At the DFT (r2SCAN) level, interstitial Ni in α-Al2O3 (space group R-3c) (in its lowest form at each charge) (remark: not checked against measurements) shows a charge-state +2 relaxation volume, Fermi level pinned to the valence band edge of 11.5 Å3 and a V_rel (q = +2, EF = CBM) of 27.4 Å3.